DFT results

[r²SCAN] Mg2Pb5S5Se2 [No. 8], [010] axis strained uniaxially by -1%: orientationally averaged effective hole mass (harmonic average) = 0.284 m₀, strain energy E_s = 0.553 meV/atom, uniaxial stress (tension positive) = -0.679 GPa
[r²SCAN] Zn7S5SeTe [No. 160]: orientationally averaged effective hole mass (harmonic average) = 0.327 m₀
[LDA (VWN)] gallium tantalate [No. 65]: orientationally averaged effective hole mass (harmonic average) = 1.716 m₀
[GGA-PBEsol] Sr5Bi2OS [P4/mmm]: orientationally averaged effective hole mass (harmonic average) = 0.166 m₀, Voigt–Reuss–Hill shear modulus = 27.92 GPa, E_VRH = 68.69 GPa, C11 = 85.80 GPa, C12 = 18.78 GPa
[r2SCAN+D4] C13H12N2O2 [No. 2], (001) biaxial strain, ε = +2.4%: orientationally averaged effective hole mass (harmonic average) = 4.687 m₀, strain energy E_s = 0.306 meV/atom, mean in-plane stress σ_∥ (positive = tensile) = 0.214 GPa
[rev-vdW-DF2] chromium sulfide chloride [No. 59], (001) biaxial strain, ε = +0.5% (remark: doubtful: the gap is so narrow that the bands may be inverted): orientationally averaged effective hole mass (harmonic average) = 0.380 m₀
[MGGAC] Na2ZnBr4 [No. 65], (001) biaxial strain, ε = +1% (remark: doubtful): orientationally averaged effective hole mass (harmonic average) = 1.327 m₀
[AM05] RbPH [No. 1]: orientationally averaged effective hole mass (harmonic average) = 2.566 m₀
[r²SCAN] Ba2CaAs2 [Ibam]: orientationally averaged effective hole mass (harmonic average) = 0.386 m₀
[GGA-PBEsol] BaZrTi2O7 [C2] (remark: doubtful): orientationally averaged effective hole mass (harmonic average) = 2.910 m₀
[vdW-DF3-opt2] Pb2BO3Br [No. 150]: orientationally averaged effective hole mass (harmonic average) = 1.083 m₀
[r²SCAN] dibarium trisilicate [No. 4], (001) biaxial strain, ε = -1.5% (remark: doubtful): orientationally averaged effective hole mass (harmonic average) = 5.308 m₀
[rVV10] C5H5Cl3Ti [No. 11], under an applied pressure of 1.5 GPa (remark: doubtful): orientationally averaged effective hole mass (harmonic average) = 3.744 m₀
[GGA-PBEsol] In2Al5P6As [R3m]: orientationally averaged effective hole mass (harmonic average) = 0.316 m₀
[rSCAN] TiSi2O6 [No. 5]: orientationally averaged effective hole mass (harmonic average) = 2.817 m₀
[GGA-PBEsol] Ga2Al2PSb3 [C2]: orientationally averaged effective hole mass (harmonic average) = 0.149 m₀, Voigt–Reuss–Hill shear modulus = 33.53 GPa, E_VRH = 84.68 GPa, isotropic Poisson ratio (VRH) = 0.263, H_V (empirical estimate) = 5.063 GPa
[r²SCAN] Mg2CdSnO4 [No. 44]: orientationally averaged effective hole mass (harmonic average) = 0.482 m₀
[HSE] YGaH4F2 [No. 139] (remark: doubtful): orientationally averaged effective hole mass (harmonic average) = 0.513 m₀
[mBEEF] CdI3 [No. 5]: orientationally averaged effective hole mass (harmonic average) = 1.622 m₀, median photon energy hν for optical transitions = 5.324 eV
[vdW-DF-cx] La2AlInO6 [R-3] (remark: doubtful): orientationally averaged effective hole mass (harmonic average) = 1.536 m₀
[r2SCAN+D3(BJ)] In3GaSe4 [P3m1], -0.8% uniaxial strain along [11-20]: orientationally averaged effective hole mass (harmonic average) = 0.245 m₀, strain energy E_s = 0.375 meV/atom, uniaxial stress (tension positive) = -0.531 GPa
[r2SCAN+D3(BJ)] C14H8S6 [P21/c], at 4 GPa: orientationally averaged effective hole mass (harmonic average) = 1.666 m₀
[mBJ] Rb3TcO4 [No. 121] (remark: doubtful): orientationally averaged effective hole mass (harmonic average) = 8.236 m₀
[SG4] InSeCl7 [No. 1] (remark: doubtful): orientationally averaged effective hole mass (harmonic average) = 4.809 m₀
[LDA] CFN [No. 44], under an applied pressure of 1 GPa: orientationally averaged effective hole mass (harmonic average) = 2.639 m₀
[r2SCAN+SOC] NiPtO4 [No. 164], [0001] axis strained uniaxially by -1%: orientationally averaged effective hole mass (harmonic average) = 2.646 m₀
[TASK] CaAl2Se2S2 [P-4]: orientationally averaged effective hole mass (harmonic average) = 1.618 m₀
[LDA] HgAlInS2Te2 [No. 5]: orientationally averaged effective hole mass (harmonic average) = 0.262 m₀
[r2SCAN+rVV10] PbSrPBr [R3m], +1% uniaxial strain along [1-100]: orientationally averaged effective hole mass (harmonic average) = 0.821 m₀, strain energy E_s = 0.447 meV/atom, uniaxial stress (tension positive) = 0.492 GPa
[GGA-PBEsol] ordered Sc0.8Ga0.2N [No. 119]: orientationally averaged effective hole mass (harmonic average) = 1.404 m₀, Voigt–Reuss–Hill shear modulus = 47.63 GPa, E_VRH = 129.5 GPa, C11 = 246.8 GPa, C12 = 77.83 GPa
[GGA-PBEsol] BeNa2F4 [No. 121]: orientationally averaged effective hole mass (harmonic average) = 4.682 m₀
[LDA] Li2SiSe3 [No. 9] (remark: doubtful): orientationally averaged effective hole mass (harmonic average) = 0.606 m₀